First-principles data

La2TaNbO8 (C2), neutral native Ta interstitial, 24-atom supercell, elemental reference states by DFT-PBEsol -> energy of formation 3.66 eV
Nb3Ni5Sb5 (C2), (100) slab, 13.8-Å-thick slab by DFT (LDA) (remark: doubtful: the k-mesh, or the interpolation on it, may be too coarse) -> work function 4.42 eV